DFT results

## NbPt2Se3Te3 [Cm]
HSE06 results
density of states within about 0.4 eV of the Fermi level: 0.335 states/eV per atom